Simulation summary

When Rh4Sb3Te5 (No. 146) is calculated with r2SCAN meta-GGA, the theoretical density is 8.71 g/cc, the ΔE vs. competing phases is 15 meV/atom, the E_coh per atom is 3.92 eV per atom and the D(EF) is 0.38 per eV per atom. When K3Ta3O6(BO3)2 (P-62m) is calculated with r2SCAN meta-GGA, the theoretical density is 5.54 g/cc, the ΔE vs. competing phases is -16 meV/atom and the E_coh per atom is 6.51 eV per atom. Measurements on it find a density of 5.61 g/cm³ (single crystal, measured density). When calcium zirconium platinum arsenide (CaZrPt2As2) (No. 194) is calculated with r2SCAN meta-GGA, the theoretical density is 9.40 g/cc, the ΔE vs. competing phases is 35 meV/atom, the E_coh per atom is 5.29 eV per atom and the D(EF) is 0.38 per eV per atom. When Zn(IO3)(OH) (Cc) is calculated with r2SCAN+rVV10, the theoretical density is 4.44 g/cc, the ΔE vs. competing phases is 56 meV/atom and the E_coh per atom is 3.26 eV per atom. We ran r2SCAN meta-GGA on Ti2Ta3Mo4 intermetallic (No. 164) and found that its theoretical density is 11.45 g/cc, its ΔE vs. competing phases is 46 meV/atom, its E_coh per atom is 6.31 eV per atom and its D(EF) is 1.04 per eV per atom. We ran r2SCAN+rVV10 on tetradymite (Bi14Te13S8) (R-3) and found that its theoretical density is 7.23 g/cc, its ΔE vs. competing phases is 17 meV/atom and its E_coh per atom is 2.98 eV per atom. When CaMgTe2O8 (No. 13) is calculated with r2SCAN+rVV10, the theoretical density is 4.97 g/cc, the ΔE vs. competing phases is 45 meV/atom and the E_coh per atom is 4.54 eV per atom. When Li8NbO6 (P-1) is calculated with r2SCAN+rVV10, the theoretical density is 3.16 g/cc, the ΔE vs. competing phases is 59 meV/atom and the E_coh per atom is 4.67 eV per atom. When ordered Sr0.5Ca0.5Au (No. 51) is calculated with r2SCAN meta-GGA, the theoretical density is 7.90 g/cc, the ΔE vs. competing phases is 16 meV/atom, the E_coh per atom is 3.50 eV per atom and the D(EF) is 0.62 per eV per atom. We ran r2SCAN+rVV10 on vanadium aluminum nitride (V2AlN) (No. 194) (no spin) and found that its theoretical density is 5.18 g/cc, its E_coh per atom is 5.52 eV per atom and its D(EF) is 0.565 per eV per atom. We ran r2SCAN meta-GGA on Cu2AgSn intermetallic (No. 194) and found that its theoretical density is 9.07 g/cc, its ΔE vs. competing phases is 74 meV/atom, its E_coh per atom is 3.39 eV per atom and its D(EF) is 0.22 per eV per atom. When SiTe (No. 166) is calculated with r2SCAN+rVV10, the theoretical density is 5.00 g/cc, the E_coh per atom is 3.61 eV per atom and the D(EF) is 0.068 per eV per atom. When copper cadmium aluminum telluride (CuCd2AlTe4) (No. 121) is calculated with r2SCAN meta-GGA, the theoretical density is 5.51 g/cc, the ΔE vs. competing phases is 15 meV/atom and the E_coh per atom is 2.82 eV per atom. When Nb2PdIn intermetallic (No. 51) is calculated with r2SCAN meta-GGA, the theoretical density is 9.51 g/cc, the ΔE vs. competing phases is -8 meV/atom, the E_coh per atom is 5.16 eV per atom and the D(EF) is 0.53 per eV per atom. We ran r2SCAN+rVV10 on CrOF (Pmmn) and found that its theoretical density is 4.51 g/cc, its ΔE vs. competing phases is 50 meV/atom and its E_coh per atom is 5.22 eV per atom. We ran r2SCAN meta-GGA on Te (No. 152) and found that its theoretical density is 5.82 g/cc, its ΔE vs. competing phases is 0 meV/atom and its E_coh per atom is 2.27 eV per atom. Experiment gives Te (P3121) a density of 6.24 g/cm³ (hexagonal-rhombohedral, 293 K) and a cohesive energy of 2 eV per atom (0 K).